Computed values

low-density amorphous InGaZnO4 (5.53 g/cm³), In atom (bonded to 5 O; 3.27 Å from the defect) at an O vacancy (charge +2; the missing O was bonded to 2 In and 1 Ga; nearest metals In at 2.4 Å, In at 2.5 Å, Ga at 2.9 Å, Ga at 3.0 Å and Zn at 3.1 Å)
functional: LAK on r²SCAN geometries
remark: such values missed their lab check, which had only other elements; a learned potential made the glass
quadrupole coupling C_Q of ¹¹⁵In: -76 MHz

amorphous In-Ga-Zn-O (In:Ga:Zn = 4:1:1), In atom (bonded to 6 O at 2.08 to 2.46 Å), sample 3, generated by quenching, no defect introduced
functional: r²SCAN with semicore states
remark: such values missed their lab check, which had only other elements; a learned potential made the glass
quadrupole coupling C_Q of ¹¹⁵In: -131 MHz

amorphous In-Zn oxide (In:Zn = 1:3), In atom (bonded to 6 O at 2.15 to 2.26 Å), defect-free, quenched sample 3
functional: r²SCAN with semicore states
remark: such values missed their lab check, which had only other elements; a learned potential made the glass
quadrupole coupling C_Q of ¹¹⁵In: 132 MHz

amorphous In-Ga-Zn-O (In:Ga:Zn = 5:1:3), In atom (bonded to 5 O at 2.03 to 2.27 Å), sample 4, generated by quenching, no defect introduced
functional: r²SCAN with semicore states
remark: such values missed their lab check, which had only other elements; a learned potential made the glass
quadrupole coupling C_Q of ¹¹⁵In: -234 MHz

amorphous In-Ga-Zn-O (In:Ga:Zn = 10:1:1), In atom (bonded to 5 O; 3.27 Å from the defect) at interstitial H (charge -1; as H on metal; nearest metals In at 1.8 Å, In at 2.0 Å, Ga at 3.2 Å, In at 3.3 Å and Zn at 3.5 Å)
functional: HSE06 on r²SCAN geometries
remark: such values missed their lab check, which had only other elements; a learned potential made the glass; usually not the lowest form at this charge
quadrupole coupling C_Q of ¹¹⁵In: 199 MHz

amorphous In-Ga-Zn-O (In:Ga:Zn = 2:1:1), In atom (with a share of the trapped electrons; neighbours O at 2.09, 2.12, 2.19 and 2.53 Å; nearest metal In at 2.93 Å; 4.32 Å from the defect) at interstitial H (charge -1; as a hydroxyl; nearest metals Ga at 2.5 Å, Ga at 2.6 Å, In at 2.7 Å, In at 2.7 Å and In at 2.8 Å)
functional: r2SCAN
remark: such values missed their lab check, which had only other elements; a learned potential made the glass; metals trap two of the electrons, and in HSE06 such forms are almost never as stable as charge +1; includes a lasting rearrangement of the glass
quadrupole coupling C_Q of ¹¹⁵In: -244 MHz
field-gradient asymmetry η: 0.54

amorphous In-Ga-Zn-O (In:Ga:Zn = 1:1:4), In atom (bonded to 5 O at 2.06 to 2.29 Å), sample 1, generated by quenching, no defect introduced
functional: HSE06 on r²SCAN geometries
remark: such values missed their lab check, which had only other elements; a learned potential made the glass
quadrupole coupling C_Q of ¹¹⁵In: -221 MHz

amorphous In-Ga-Zn-O (In:Ga:Zn = 4:2:3), In atom (bonded to 5 O; to 6 O without the defect; 2.30 Å from the defect) at an O vacancy holding one H (charge +1; as H on metal; the missing O was bonded to 2 In and 1 Ga; nearest metals Ga at 1.7 Å, In at 2.2 Å, In at 2.3 Å, Zn at 2.7 Å and Zn at 3.5 Å)
functional: r2SCAN
remark: such values missed their lab check, which had only other elements; a learned potential made the glass
quadrupole coupling C_Q of ¹¹⁵In: 217 MHz
field-gradient asymmetry η: 0.26

amorphous In-Ga-Zn-O (In:Ga:Zn = 1:1:2), In atom (bonded to 4 O; to 5 O without the defect; 2.88 Å from the defect) at an O vacancy holding two H (charge +2; as one H on metal and a hydroxyl; the missing O was bonded to 3 In and 1 Zn; nearest metals Zn at 1.9 Å, In at 2.0 Å, In at 2.3 Å, In at 2.9 Å and Zn at 3.7 Å)
functional: HSE06 on r²SCAN geometries
remark: such values missed their lab check, which had only other elements; a learned potential made the glass
quadrupole coupling C_Q of ¹¹⁵In: -409 MHz

amorphous In-Ga-Zn-O (In:Ga:Zn = 1:3:6), In atom (with a share of the trapped electrons; neighbours O at 2.12, 2.19, 2.27 and 2.44 Å; nearest metal Zn at 3.04 Å; 2.59 Å from the defect) at interstitial H (charge -1; as a hydroxyl; nearest metals Zn at 2.5 Å, Ga at 2.5 Å, In at 2.6 Å, Zn at 2.6 Å and Zn at 2.9 Å)
functional: LAK on r²SCAN geometries
remark: such values missed their lab check, which had only other elements; a learned potential made the glass; metals trap two of the electrons, and in HSE06 such forms are almost never as stable as charge +1; includes a lasting rearrangement of the glass
quadrupole coupling C_Q of ¹¹⁵In: -200 MHz
field-gradient asymmetry η: 0.41

amorphous In-Ga-Zn-O (In:Ga:Zn = 3:2:1), In atom (bonded to 6 O at 2.06 to 2.27 Å), sample 2, generated by quenching, no defect introduced
functional: LAK on r²SCAN geometries
remark: such values missed their lab check, which had only other elements; a learned potential made the glass; the sign means little, as η is near 1
quadrupole coupling C_Q of ¹¹⁵In: -236 MHz

amorphous indium-zinc oxide (1:1 In:Zn), In atom (with a share of the trapped electrons; neighbours O at 2.13, 2.20, 2.25 and 2.26 Å; nearest metal In at 2.97 Å; 1.69 Å from the defect) at an O vacancy (charge 0; the missing O was bonded to 2 In and 1 Zn; nearest metals In at 1.7 Å, Zn at 1.7 Å, In at 1.8 Å, Zn at 3.4 Å and Zn at 3.5 Å)
functional: r2SCAN
remark: such values missed their lab check, which had only other elements; a learned potential made the glass
quadrupole coupling C_Q of ¹¹⁵In: -178 MHz
field-gradient asymmetry η: 0.39

amorphous In-Ga oxide (In:Ga = 3:1), In atom (bonded to 5 O and 1 H; to 5 O without the defect; 2.18 Å from the defect) at interstitial H (charge -1; as H on metal; nearest metals In at 1.8 Å, In at 2.2 Å, In at 2.5 Å, In at 3.0 Å and In at 3.1 Å)
functional: LAK on r²SCAN geometries
remark: such values missed their lab check, which had only other elements; a learned potential made the glass; usually not the lowest form at this charge
quadrupole coupling C_Q of ¹¹⁵In: 353 MHz

amorphous In-Ga-Zn-O (In:Ga:Zn = 3:1:1), In atom (with a share of the trapped electrons; neighbours O at 2.17, 2.19, 2.22 and 2.28 Å; nearest metal In at 2.80 Å; 1.95 Å from the defect) at an O vacancy (charge 0; the missing O was bonded to 3 In; nearest metals In at 1.7 Å, In at 2.0 Å, In at 2.6 Å, Zn at 3.3 Å and In at 3.6 Å)
functional: r2SCAN
remark: such values missed their lab check, which had only other elements; a learned potential made the glass; the sign means little, as η is near 1
quadrupole coupling C_Q of ¹¹⁵In: -122 MHz
field-gradient asymmetry η: 0.95

amorphous In-Ga-Zn-O (In:Ga:Zn = 1:2:1), In atom (bonded to 5 O; 3.77 Å from the defect) at interstitial H (charge +1; as a hydroxyl; nearest metals Ga at 2.4 Å, Zn at 2.7 Å, In at 2.7 Å, Ga at 2.8 Å and In at 3.0 Å)
functional: HSE06 on r²SCAN geometries
remark: such values missed their lab check, which had only other elements; a learned potential made the glass; the sign means little, as η is near 1
quadrupole coupling C_Q of ¹¹⁵In: -189 MHz

amorphous In-Ga-Zn oxide (In:Ga:Zn = 3:1:2), In atom (bonded to 5 O at 2.07 to 2.18 Å) (the higher in coupling of 2 such), defect-free, quenched sample 5
functional: HSE06 on r²SCAN geometries
remark: such values missed their lab check, which had only other elements; a learned potential made the glass
quadrupole coupling C_Q of ¹¹⁵In: 215 MHz